ZrMoC2 in P4/mmm was studied in r²SCAN, where its θD from the mean sound velocity equals 722.8 K.
Within MACE-MPA-0+D3(BJ) (machine-learned potential), Sn₂S₃Se in P3m1, no. 156 is found to have a volume of 23.3 Å³ per atom.
Within MACE-MPA-0 (machine-learned potential), Sr₂TiNbO₆ in Fm3̄m, no. 225 (remark: without LO-TO splitting) is found to have a highest Γ-point phonon frequency of 729 cm⁻¹.
Within GGA-PBE, a nanosheet of SbAsSe₂Te (remark: doubtful) is found to have an IP of 4.68 eV.
Within LDA, LiAsO₂ in P4mm, no. 99 is found to have a conduction-band effective mass of 0.46 mₑ.
SnSeTe in P6₃mc, no. 186 (at 0.5 GPa) was studied in LDA, where its density of states within about 0.2 eV of the Fermi energy equals 0.563 states/eV per atom.
Within Stillinger-Weber (force field), Zn2STe in P3m1 (-1.5% biaxial strain in the (11-20) plane) is found to have a volume of 23.9 Å³ per atom.
Nb₄ZrN₅ in R3̄m, no. 166 was studied in PET-OMat-S (machine-learned potential), where its polycrystalline shear modulus in the Voigt-Reuss-Hill approximation equals 85.66 GPa, its Young's modulus (Voigt–Reuss–Hill average) equals 231.9 GPa, its elastic modulus C11 equals 380.2 GPa, its elastic modulus C12 equals 188.4 GPa, its elastic modulus C13 equals 231.8 GPa and its elastic modulus C33 equals 311.8 GPa.